First-principles data

Compound & Symmetry & lab value & Functional & Result \\
\hline
Sr$_2$TiTaO$_6$ & I4/m, #87 & - & r2SCAN & density 6.63 g/cm3; energy above the lowest-energy combination of other phases -1 meV per atom; atomization energy per atom 6.67 eV per atom; total DOS at the Fermi energy 0.23 per eV per atom \\
VO$_2$ (vanadium dioxide) & P4/nmm, #129 & VO2 (P21/c): density = 4.65 g/cm³ (specific gravity) & r2SCAN+U & density 4.32 g/cm3; energy above the lowest-energy combination of other phases 125 meV per atom \\
SrTcO3 & Imma & - & r2SCAN & density 6.27 g/cm3; energy above the lowest-energy combination of other phases -61 meV per atom; atomization energy per atom 5.74 eV per atom \\
CaTa$_3$O$_6$ & Immm, #71 & - & r2SCAN & density 9.37 g/cm3; energy above the lowest-energy combination of other phases 17 meV per atom; atomization energy per atom 7.24 eV per atom; total DOS at the Fermi energy 0.26 per eV per atom \\
Cd$_3$Zn$_{17}$O$_{20}$ & Pmm2, #25 & - & PBE0 & density 5.88 g/cm3; energy above the lowest-energy combination of other phases 27 meV per atom \\
Ca$_2$V$_3$O$_8$ & C2/m, #12 & - & r2SCAN+U & density 3.83 g/cm3; energy above the lowest-energy combination of other phases 23 meV per atom \\
CaZn2Al2Ge2 & P-3m1 & - & r2SCAN & density 4.29 g/cm3; energy above the lowest-energy combination of other phases 31 meV per atom; atomization energy per atom 3.17 eV per atom; total DOS at the Fermi energy 0.10 per eV per atom \\
GeB$_5$As$_4$ & I-4, #82 & - & r2SCAN & density 5.17 g/cm3; energy above the lowest-energy combination of other phases 165 meV per atom; atomization energy per atom 4.61 eV per atom; total DOS at the Fermi energy 0.18 per eV per atom \\
3R-copper indium oxide & - & - & r2SCAN & density 6.39 g/cm3; energy above the lowest-energy combination of other phases 21 meV per atom; atomization energy per atom 4.32 eV per atom \\
Ca$_2$N (dicalcium nitride) & R-3m, #166 & - & r2SCAN & density 2.18 g/cm3; atomization energy per atom 3.89 eV per atom; total DOS at the Fermi energy 0.262 per eV per atom \\
Ti$_4$TaB$_4$N$_3$ & P-3m1, #164 & - & PBEsol & density 7.02 g/cm3; energy above the lowest-energy combination of other phases 43 meV per atom; total DOS at the Fermi energy 0.31 per eV per atom \\
1T-germanium disulfide & P-3m1, #164 & GeS2 (orthorhombic, Fdd2): density = 3.01 g/cm³ (298 K) & vdW-DF-cx & density 3.88 g/cm3; energy above the lowest-energy combination of other phases 60 meV per atom \\
ScGa7N8 & Cm & - & r2SCAN & density 5.70 g/cm3; energy above the lowest-energy combination of other phases 71 meV per atom; atomization energy per atom 4.66 eV per atom \\
Mg$_2$Cu$_3$Zn & P6$_3$/mmc, #194 & - & r2SCAN & density 5.86 g/cm3; energy above the lowest-energy combination of other phases -3 meV per atom; atomization energy per atom 2.94 eV per atom; total DOS at the Fermi energy 0.34 per eV per atom \\
Pd$_5$Ag$_3$Au$_4$ & P-4m2, #115 & - & r2SCAN & density 13.94 g/cm3; energy above the lowest-energy combination of other phases -7 meV per atom; atomization energy per atom 3.67 eV per atom; total DOS at the Fermi energy 0.19 per eV per atom \\
V$_3$B$_7$ & C2/m, #12 & - & r2SCAN & density 4.74 g/cm3; atomization energy per atom 6.41 eV per atom; total DOS at the Fermi energy 0.23 per eV per atom \\
Tm$_2$RuIr$_3$ & P6$_3$/mmc, #194 & - & r2SCAN & density 16.23 g/cm3; energy above the lowest-energy combination of other phases -13 meV per atom; total DOS at the Fermi energy 0.78 per eV per atom \\
KCuFe(PO$_4$)$_2$ & P2$_1$/c, #14 & - & r2SCAN+U & density 3.57 g/cm3; energy above the lowest-energy combination of other phases -11 meV per atom \\
Sr$_4$Al$_6$WO$_{16}$ & I-4, #82 & - & r2SCAN & density 3.71 g/cm3; energy above the lowest-energy combination of other phases 12 meV per atom; atomization energy per atom 6.26 eV per atom \\
K$_3$VO$_4$ (potassium orthovanadate) & Pnma, #62 & - & r2SCAN+U & density 2.66 g/cm3; energy above the lowest-energy combination of other phases -147 meV per atom \\
chalcopyrite InGaP$_2$ & - & - & r2SCAN & density 4.48 g/cm3; energy above the lowest-energy combination of other phases 12 meV per atom; atomization energy per atom 3.44 eV per atom \\
LaCu9Zn4 & I4/mcm & - & r2SCAN & density 8.18 g/cm3; energy above the lowest-energy combination of other phases -3 meV per atom; atomization energy per atom 3.37 eV per atom; total DOS at the Fermi energy 0.46 per eV per atom \\
Cu6WO12 & R-3 & - & r2SCAN & density 5.95 g/cm3; energy above the lowest-energy combination of other phases 205 meV per atom; atomization energy per atom 4.22 eV per atom \\
cesium tantalum telluride CsTaTe3 & P6_3/mmc, no. 194 & - & r2SCAN+rVV10 & density 6.50 g/cm3; atomization energy per atom 4.07 eV per atom; total DOS at the Fermi energy 0.36 per eV per atom \\
KBiTi2O6 & Pma2 & K0.5Bi0.5TiO3 (alloy, tetragonal, P4mm): density = 5.77 g/cm³ (ceramic, 298 K, X-ray density, powder XRD Rietveld) & MS2 & density 5.87 g/cm3 \\
Al$_2$GeO$_5$ & Imm2, #44 & - & r2SCAN & density 4.41 g/cm3; energy above the lowest-energy combination of other phases 38 meV per atom; atomization energy per atom 5.86 eV per atom \\
Hf$_2$V$_3$Si & R-3m, #166 & - & r2SCAN & density 9.15 g/cm3; energy above the lowest-energy combination of other phases 79 meV per atom; atomization energy per atom 5.55 eV per atom; total DOS at the Fermi energy 1.09 per eV per atom \\
Mg$_3$HgS$_8$ & R-3, #148 & - & r2SCAN+rVV10 & density 3.77 g/cm3; energy above the lowest-energy combination of other phases 31 meV per atom; atomization energy per atom 3.43 eV per atom \\
Ni$_2$RuIr$_2$ & C2/m, #12 & - & r2SCAN+rVV10 & density 15.96 g/cm3; energy above the lowest-energy combination of other phases 63 meV per atom; atomization energy per atom 6.31 eV per atom; total DOS at the Fermi energy 1.12 per eV per atom \\
CaHfV$_2$O$_8$ & I-4, #82 & - & r2SCAN & density 5.59 g/cm3; energy above the lowest-energy combination of other phases 20 meV per atom; atomization energy per atom 6.43 eV per atom \\
NaCa$_3$Gd$_4$Ti$_3$Ta$_4$NbO$_{28}$ & P1, #1 & - & r2SCAN & density 6.45 g/cm3; energy above the lowest-energy combination of other phases 45 meV per atom; atomization energy per atom 6.89 eV per atom \\
pilsenite (Bi$_4$Te$_3$) & - & density = 8.45 g/cm³ (pilsenite) & r2SCAN+D4 & density 8.67 g/cm3 \\